1. SrW<sub>5</sub>Si<sub>3</sub> (space group I4/mmm): DFT-r2SCAN ΔH<sub>f</sub> -0.1 eV/atom
2. sodium beryllate (space group I-42d): DFT-r2SCAN ΔH<sub>f</sub> -1.9 eV/atom